Computed values

* wurtzite zinc oxide (P6₃mc), Cu atom occupying a Zn lattice site complexed with a S atom occupying an O lattice site, charge +1, spin 1, about Cs symmetry, nucleus: Cu with 3 O at 1.88 to 1.90 Å and 1 S at 2.24 Å, part of the defect and with the most spin: DD-PBE0 on HSE06 geometries (remark: transition-metal guests' couplings missed their lab check; much of the isotropic part may be the PAW potential's error; the orbital term is left out, and may be large) ⁶³Cu isotropic hyperfine constant -241 MHz